r²SCAN predicts that Zn6Ba5Li5K7GeF36 (Cm) has a volume per atom of 13.5 Å³ per atom.